Calculated properties

Cu<sub>10</sub>Hg<sub>3</sub>Zn<sub>2</sub>Sn<sub>5</sub>S<sub>20</sub> (20-1) surface in C2, outermost layer S, subsurface Zn, from the bulk band edges by HSE06 -> conduction band minimum below the vacuum level 5.2 eV